Computed values

Task: estimate the rev-vdW-DF2 with HSE06 band edges result for interstitial C in InAlP2 in P-4m2 (with the pure elements as reservoirs) (remark: a lower state may be missing; not checked against measurements).
Answer: E_form (EF at midgap) 4.29 eV and lowest-formation-energy charge state at midgap 1 e

Task: estimate the r2SCAN with HSE06 band edges result for a substitutional Ca impurity at the Hf site (Ca_Hf) in ordered Hf0.5Zr0.5O2 in P-1, triclinic (an ordered alloy, with the pure elements as reservoirs) (remark: not checked against measurements).
Answer: E_form (EF at midgap) 3.72 eV and lowest-formation-energy charge state at midgap -2 e

Task: estimate the rev-vdW-DF2 with HSE06 band edges result for Si on Se's site in MgZn3Se4 in P-43m (an ordered alloy, with the pure elements as reservoirs) (remark: not checked against measurements).
Answer: E_form (EF at midgap) 4.14 eV and lowest-formation-energy charge state at midgap 0.00 e

Q: What does HSE give for a substitutional Er impurity at the Si site (Er_Si) in tetragonal ZrSiO4 (zirconium silicate) in I4_1/amd, tetragonal (with the pure elements as reservoirs) (remark: the guest's 4f shell is frozen; not checked against measurements)?
A: The E_form (EF at midgap) is 2.89 eV, the lowest-formation-energy charge state at midgap is -1 e and the formation energy E_f of the defect with charge -1 for a Fermi level at the top of the valence band is 6.12 eV.

Q: What does HSE give for a substitutional Pt impurity at the B site (Pt_B) in zinc-blende boron phosphide in F-43m, cubic (with the pure elements as reservoirs) (remark: a hybrid suits this metal reservoir poorly; not checked against measurements)?
A: The E_form (EF at midgap) is 3.49 eV, the lowest-formation-energy charge state at midgap is 0.00 e, the formation energy E_f of the defect with charge +1 for a Fermi level at the top of the valence band is 2.71 eV, the formation energy E_f of the defect with charge 0 for a Fermi level at the top of the valence band is 3.49 eV and the formation energy E_f of the defect with charge -1 for a Fermi level at the top of the valence band is 5.05 eV.

Q: What does r2SCAN with HSE06 band edges give for a substitutional B impurity at the O site (B_O) in C-type lanthana (with the pure elements as reservoirs) (remark: not checked against measurements)?
A: The E_form (EF at midgap) is 3.69 eV and the lowest-formation-energy charge state at midgap is 4 e.

Task: estimate the rev-vdW-DF2 with HSE06 band edges result for a substitutional Nb impurity at the Al site (Nb_Al) in B3 aluminum antimonide (with the pure elements as reservoirs) (remark: not checked against measurements).
Answer: E_form (EF at midgap) 2.65 eV and lowest-formation-energy charge state at midgap 0.00 e

Task: estimate the HSE result for a substitutional In impurity at the Mg site (In_Mg) in orthorhombic ordered Mg0.5Zn0.5O in Pmc2_1, orthorhombic (an ordered alloy, with the pure elements as reservoirs) (remark: a lower state may be missing; not checked against measurements).
Answer: E_form (EF at midgap) 2.12 eV, lowest-formation-energy charge state at midgap 1 e and formation energy E_f of the defect with charge +1 for a Fermi level at the top of the valence band 0.19 eV